Crystal	System	Method	Remark	Result
free-standing (101) slab of polar orthorhombic (Pca21) ZrO₂ with 8 cation layers	c is the polar axis, 1 O per 37 Å² exchanged for Cl on each surface (2 Cl per O), faces assigned from the as-cleaved polarization	PBEsol on r²SCAN+rVV10 geometries	not checked against measurements; the film left that phase as it relaxed, and what it became depends on the search; the bare film is only metastable	ΔE per O → 2 Cl exchange vs. the bare slab (HCl in, H₂O out, negative if favorable) -2.975 eV
a free-standing (100) film of 6 cation layers cut from cubic (Fm-3m) HfO2	with 2 H2O taken up on each face per 25 Å² cell	one-shot HSE06 on r²SCAN+rVV10 orbitals and geometries	the same calculation in r2SCAN+rVV10 missed its lab check; the film left that phase as it relaxed, and what it became depends on the search; the bare film was held to its symmetry	reaction energy per H₂O taken up by the bare film (negative if exothermic) -2.390 eV
free-standing (100) slab of polar orthorhombic (Pca21) Hf₀.₅Zr₀.₅O₂ with 6 cation layers	alternating hafnium and zirconium planes, polar along c, oxygen atoms added in peroxide form, 2 for every 26 Å² of each face	r²SCAN+rVV10	not checked against measurements; the bare film is only metastable	chemisorption energy per O from O₂ as a peroxo species on the bare film (negative when favoured) 0.304 eV; ionization potential change ΔI compared with the bare slab (bulk valence band top to vacuum level, both faces averaged) 1.17 eV